Computed values

compound, case, theory, remark, result
gaseous SiMe2(NEtMe), name: (ethylmethylamido)dimethylsilicon, G0W0@ωB97X-D3(BJ)//ωB97X-D3(BJ), not checked against measurements, "binding energy of occupied level 19, counted from the highest, with levels of like energy grouped 22.6 eV; binding energy of occupied level 20, counted from the highest, with levels of like energy grouped 24.0 eV; binding energy of occupied level 21, counted from the highest, with levels of like energy grouped 27.7 eV"
gaseous Pt(MeCp)Me2, name: dimethyl(methylcyclopentadienyl)platinum, G0W0@ωB97X-D3(BJ)//ωB97X-D3(BJ), not checked against measurements, "binding energy of occupied level 19, counted from the highest, with levels of like energy grouped 15.0 eV; binding energy of occupied level 20, counted from the highest, with levels of like energy grouped 17.2 eV; binding energy of occupied level 21, counted from the highest, with levels of like energy grouped 18.1 eV; binding energy of occupied level 22, counted from the highest, with levels of like energy grouped 18.5 eV; binding energy of occupied level 23, counted from the highest, with levels of like energy grouped 20.8 eV; binding energy of occupied level 24, counted from the highest, with levels of like energy grouped 21.3 eV"